Calculated properties

| Compound | Space group | Method | Remark | Highest Γ-point phonon frequency [1/cm] |
|---|---|---|---|---|
| Ge3S5Se | P3m1, no. 156 | PET-OMat-S+D3(BJ) (machine-learned potential) | without LO-TO splitting | 406 |